## AlSb (aluminium antimonide) in F4̄3m, #216, (110) surface, 6.6 Å film
r2SCAN results
valence band maximum below the vacuum level: 5.15 eV
experiment: ionisation energy 5.22 eV (single crystal, (110) face, 2e+17 carriers per cm³, 300 K, p-type, photoemission threshold)

## CdHgSTe in R3m, #160, (112̄0) surface, 6.6 Å film
PBEsol results
valence band maximum below the vacuum level: 5.38 eV